{"formula": "Ti3V", "case": "(110) film, about 11 Å thick, with Ta for the outermost Ti", "xc": "HSE06", "electron work function [eV]": 3.6}